Calculated properties

rhombohedral Ba2ScWO6 [R-3m, no. 166] | r2SCAN+U | formation energy: -3.2 eV/atom
cubic CsKO [P213, no. 198] | r2SCAN+rVV10 | formation energy: -1.2 eV/atom
orthorhombic ordered ZrGe0.5Si0.5Se [Immm, no. 71] | DFT (r2SCAN) | formation energy: -1.1 eV/atom
Mo2Pd [C2/m] | DFT (r2SCAN) | formation energy: 0.0 eV/atom